DFT results

At the DFT-r2SCAN level, a neutral Cu-on-Si antisite (Cu(Si)) in CuGaSi₂Sr (I-4m2) (25 atoms/cell) shows an average DOS within approximately ±0.4 eV of the Fermi level of 0.229 states/eV per atom.
According to r²SCAN+rVV10+SOC, a Cd substitutional on In (Cd(In)) in Ga₃InN₂Sb₂ (C2) (on 1 of 4 sublattice sites) has an average DOS within approximately ±0.4 eV of the Fermi level of 0.183 states/eV per atom.
According to DFT-r2SCAN, Au₄Cu₅ (I4/mmm) has an average DOS within approximately ±0.4 eV of the Fermi level of 0.258 states/eV per atom.
According to DFT-HSE06, a Zn substitutional on Cu (Zn(Cu)) in BaCu₂MgSi₂ (P-3m1) (x_Zn = 12.5%) has an average DOS within approximately ±0.4 eV of the Fermi level of 0.358 states/eV per atom.
At the rMS-RPBEl level, a Fe substitutional on vanadium (Fe(V)) (site 1 of 3) in C₃Ta₂TiV₃ (P3m1) (on 1 of 12 sublattice sites) shows an average DOS within approximately ±0.4 eV of the Fermi level of 0.568 states/eV per atom.
At the DFT-r2SCAN level, Cu₅Pt₆ (P1) shows an average DOS within approximately ±0.4 eV of the Fermi level of 0.703 states/eV per atom.
According to DFT-PBEsol, Hf₄Sc₃Zr₄ (Immm) has an average DOS within approximately ±0.4 eV of the Fermi level of 1.362 states/eV per atom, a polycrystalline shear modulus in the Voigt-Reuss-Hill approximation of 37.20 GPa, a polycrystalline Young's modulus (Hill) of 97.39 GPa, a ν (Hill average) of 0.309, a longitudinal wave velocity of the polycrystalline aggregate of 4.034 km s⁻¹ and an aggregate shear-wave velocity V_S of 2.120 km s⁻¹.
At the DFT-PBEsol level, Rh3CrAs4 (Pm) shows an average DOS within approximately ±0.4 eV of the Fermi level of 0.480 states/eV per atom, a spin polarization near the Fermi level of -21.15 % and a highest spin magnetic moment among all atomic sites of 1.431 μB.
According to DFT-PBEsol, Si substituting for C in HfZr2CN2 (I4/mmm) (1 in 5) has an average DOS within approximately ±0.4 eV of the Fermi level of 0.281 states/eV per atom.
According to DFT-HSE06, a Si substitutional on Ga (Si(Ga)) in CGa₂Mo₂ (P6₃/mmc) (on 1 of 16 sublattice sites) has an average DOS within approximately ±0.4 eV of the Fermi level of 0.284 states/eV per atom.
At the DFT-r2SCAN level, a Mn substitutional on Co (Mn(Co)) (next to 9 Co and 3 Cu) in Co₃Cu₃Ni₂ (R3m) (x_Mn = 16.7%) shows an average DOS within approximately ±0.4 eV of the Fermi level of 0.795 states/eV per atom, a spin polarization near the Fermi level of -57.95 %, a total spin moment m_s of the cell of 14.45 μB and a highest spin magnetic moment among all atomic sites of 3.105 μB.
At the r²SCAN+SOC level, InPd₇ (Fm-3m) shows an average DOS within approximately ±0.4 eV of the Fermi level of 1.131 states/eV per atom.